At the LAK on r2SCAN geometries level, an O atom (bonded to 2 In and 1 Ga; 2.72 Å from the defect) at an O vacancy with one H 2.8 Å away (charge -1; as H on metal; the missing O was bonded to 2 In and 2 Ga; the metals nearest to the vacant site are In at 1.8 Å, Ga at 1.9 Å, In at 2.2 Å, Ga at 2.5 Å and Ga at 3.6 Å) in amorphous oxide of In and Ga in the atomic ratio 2:1 (remark: such values missed their lab check; a learned potential made the glass; metals trap two of the electrons, and in HSE06 such forms are almost never as stable as charge +1; includes a lasting rearrangement of the glass) shows a ¹⁷O quadrupole coupling C_Q (eQV_zz/h) of 3.40 MHz.
At the LAK on r2SCAN geometries level, an O atom (bonded to 1 In and 2 Ga; 3.00 Å from the defect) at an O vacancy (charge 0; the missing O was bonded to 1 In and 3 Ga; nearest metals Ga at 1.6 Å, Ga at 1.7 Å, Ga at 2.3 Å, In at 2.7 Å and Ga at 3.2 Å) in amorphous oxide of In and Ga in the atomic ratio 1:2 (remark: such values missed their lab check; a learned potential made the glass) shows a ¹⁷O quadrupole coupling C_Q (eQV_zz/h) of 4.81 MHz.
At the r2SCAN meta-GGA level, an O atom (bonded to 3 In and 1 Zn; 3.52 Å from the defect) at interstitial H (charge -1; as a hydroxyl; nearest metals In at 2.4 Å, In at 2.7 Å, In at 2.8 Å, In at 2.8 Å and Zn at 3.2 Å) in amorphous oxide of In and Zn in the atomic ratio 5:1 (remark: such values missed their lab check; a learned potential made the glass; it may ionize in a larger cell; metals trap two of the electrons, and in HSE06 such forms are almost never as stable as charge +1; includes a lasting rearrangement of the glass) shows a ¹⁷O quadrupole coupling C_Q (eQV_zz/h) of 2.62 MHz and a quadrupolar asymmetry parameter η_Q of 0.59.
At the HSE06 on r2SCAN geometries level, an O atom (bonded to 1 In and 2 Ga; 2.35 Å from the defect) at interstitial H (charge -1; as H on metal; nearest metals Ga at 1.6 Å, Ga at 2.3 Å, Ga at 2.5 Å, Ga at 2.7 Å and Ga at 3.0 Å) in amorphous In-Ga-Zn oxide (In:Ga:Zn = 2:3:1) (remark: such values missed their lab check; a learned potential made the glass; usually not the lowest form at this charge) shows a ¹⁷O quadrupole coupling C_Q (eQV_zz/h) of 6.51 MHz.
According to r2SCAN meta-GGA, an O atom (of a hydroxyl; neighbours Ga at 1.99 Å (which has 5 O), Ga at 2.04 Å (6 O); H at 0.984 Å; 0.98 Å from the defect) at interstitial H (charge -1; as a hydroxyl; nearest metals Zn at 2.4 Å, Ga at 2.4 Å, Ga at 2.5 Å, Ga at 2.7 Å and In at 2.9 Å) in amorphous In-Ga-Zn oxide (In:Ga:Zn = 3:2:1) (remark: such values missed their lab check; a learned potential made the glass; metals trap two of the electrons, and in HSE06 such forms are almost never as stable as charge +1; includes a lasting rearrangement of the glass) has a ¹⁷O quadrupole coupling C_Q (eQV_zz/h) of -5.52 MHz and a quadrupolar asymmetry parameter η_Q of 0.51.
At the r2SCAN meta-GGA level, an O atom (bonded to 1 In and 3 Zn at 1.89 to 2.23 Å) in amorphous In-Ga-Zn oxide (In:Ga:Zn = 1:3:6) (defect-free, quenched sample 5) (remark: such values missed their lab check; a learned potential made the glass) shows a ¹⁷O quadrupole coupling C_Q (eQV_zz/h) of -1.16 MHz and a quadrupolar asymmetry parameter η_Q of 0.82.
At the HSE06 on r2SCAN geometries level, an O atom (neighbours Ga at 1.98 Å (which has 5 O), In at 2.15 Å (6 O), In at 2.17 Å (6 O), In at 2.25 Å (5 O); 2.03 Å from the defect) at an O vacancy holding one H (charge +1; as H on metal; the missing O was bonded to 2 In and 2 Ga; nearest metals Ga at 1.6 Å, In at 2.2 Å, In at 2.3 Å, Ga at 2.6 Å and Ga at 3.6 Å) in amorphous oxide of In and Ga in the atomic ratio 1:1 (remark: such values missed their lab check; a learned potential made the glass) shows a ¹⁷O quadrupole coupling C_Q (eQV_zz/h) of 2.89 MHz and a quadrupolar asymmetry parameter η_Q of 0.78.
At the HSE06 on r2SCAN geometries level, an O atom (bonded to 1 In, 1 Ga and 1 Zn at 1.85 to 2.13 Å) in amorphous 4:1:1 indium-gallium-zinc oxide (quenched sample no. 6, free of defects) (remark: such values missed their lab check; a learned potential made the glass) shows a ¹⁷O quadrupole coupling C_Q (eQV_zz/h) of 4.40 MHz.